monoclinic Li2CaI4 [No. 12], (110) slab, 8.6 Å film by DFT-LDA -> conduction band minimum below the vacuum level 2.94 eV
monoclinic Mg6S5Se [No. 12], (010) slab, 11.1 Å film by DFT-LDA -> ionisation energy 5.40 eV